Computed values

Within MGGAC, the (010) surface plane of Pd₈AuIn₂ (space group Immm) (t_film = 10.6 Å) is found to have a DOS near E_F (about ±0.2 eV) of 0.646 states/eV per atom.
The (100) surface of LaCoGe3 (space group I4mm) (8.6 Å film) was studied in HSE03, where its DOS near E_F (about ±0.2 eV) equals 0.470 states/eV per atom.
A two-dimensional (2D) nanosheet of NbW₂S₄Te₂ (space group Cm) (2-layer) was studied in r2SCAN+rVV10, where its DOS near E_F (about ±0.2 eV) equals 0.356 states/eV per atom.
Within DFT-HSE06, the (101) surface plane of ordered W₀.₅Mo₀.₅Pd₂ (space group P4/mmm) (t_film = 10.6 Å) is found to have a DOS near E_F (about ±0.2 eV) of 0.555 states/eV per atom.